Simulation summary

PBEsol run on Ba2O9SrTi3 in Amm2, biaxial ε_∥ = -2.4%, (001) plane finished: longest Sr–neighbour distance in the first coordination sphere = 2.971 angstrom, lattice strain Δd/d_0 of the (001) planes = 1.584 %
LDA run on CNbSiV in R3m, lattice fixed to that of TiNbCSi finished: DOS within ~0.2 eV of E_F = 0.933 states/eV per atom, average Fermi velocity = 3.368 10⁵ m/s
PBEsol run on GeN2OSi in Cm finished: V/N = 12.9 Å3/atom
PBEsol run on ordered Hf0.5Ti0.5O2 in R-3m finished: V/N = 9.8 Å3/atom
PBEsol run on wolframite-type ScTaO4 in P2/c, +1.6% biaxial strain in the (100) plane, other dimensions held finished: strain energy = 6.356 meV/atom, avg. in-plane stress (+ = tension) = 6.022 GPa
PET-OMat-S+D3(BJ) (machine-learned potential) run on Hg2Te3Zn in C2, +1% axial strain along [100] at fixed cross-section finished: strain energy = 0.543 meV/atom, axial stress under uniaxial loading (tensile positive) = 0.600 GPa
revPBE+D3(BJ) run on ordered Sb2S1.5Te1.5 in R3m (remark: doubtful: it includes the strain energy of another functional's geometry) finished: formation energy = -0.27 eV per atom
PBEsol+D3(BJ) run on Cu2O in Pn-3m, +2.4% biaxial strain in the (110) plane finished: frequency of the lowest Γ-point optical mode (negative values denote imaginary frequencies) = 51.36 cm⁻¹
PBEsol run on Bi2GeTe4 in I-4m2 finished: formation energy = -0.05 eV per atom; vs observed: Bi2GeTe4 (R-3m): formation enthalpy = -114 kJ/mol
MACE-MPA-0 (machine-learned potential) run on beta-GaSe in P63/mmc (remark: doubtful: it includes the strain energy of another functional's geometry) finished: formation energy = -0.60 eV per atom; vs observed: GaSe (phase not stated): formation enthalpy = -35 kcal/mol (298 K, combustion calorimetry)
PBE run on CoF4Na in Cmmm, -1.5% (001) biaxial strain, out-of-plane dimension fixed finished: magnetic moment per atom = 0.67 μ_B/atom
PW91 run on Al2NbNi9 in P4/mmm (remark: doubtful) finished: DOS within ~0.4 eV of E_F = 0.493 states/eV per atom